Computed values

According to HSE06, La on Hf's site next to interstitial F in monoclinic HfO2 (space group P21/c) (remark: the host may rearrange around La_Hf–F_i(+1); a lower state of La_Hf–F_i(+1) may be missing) has a net spin moment (charge +1) of 1 μB.